Calculated properties

According to PBE, titanium monosilicide (TiSi) (Fm-3m) has a volume per atom of 17 Å³ per atom.
At the PET-OMAD-S (machine-learned potential) level, MgO8Zn7 (C2/m) ((001)-plane biaxial strain: -0.5%) shows a volume per atom of 10 Å³ per atom.